Calculated properties

| compound | symmetry | case | functional | work function [eV] | measured |
|---|---|---|---|---|---|
| ThBiSe | #129 | (101) slab, slab thickness = 11.6 Å | DFT (r2SCAN) | 3.94 | - |
| altaite (lead(II) telluride) | - | (110) slab, slab thickness = 6.9 Å | DFT (PBEsol) | 4.48 | PbTe (cubic, Fm-3m): work function = 5 eV (298 K) |
| CrF2 (chromium difluoride) | #14 | (010) slab, slab thickness = 6.9 Å | DFT (PBEsol) | 4.32 | - |
| CoNiSi4 | #12 | (001) slab, slab thickness = 12.9 Å | DFT (PBEsol) | 5.06 | - |
| SnSeTe | P3m1 | (11-20) surface, 4.1 Å film | DFT (PBEsol) | 4.74 | - |
| gray antimony (Sb) | - | (0001) slab, slab thickness = 7.4 Å | DFT-LDA | 4.65 | Sb (R-3m): work function = 4.7 eV |
| B2 RuAl | Pm-3m | (110) surface, 8.4 Å film | DFT (PBE) | 4.67 | - |
| LiZn | - | (111) thin film, approx. thickness 11 Å, Cu instead of the outermost Li | DFT (PBE) | 4.29 | - |